First-principles data

Q: What does vdW-DF2 give for Si-site Al (Al_Si) in SnMgSi₂O₇ (C2, No. 5) (1 of 6 replaced) (remark: doubtful: it includes the strain energy of another functional's geometry)?
A: The substitutional energy is 1.03 eV.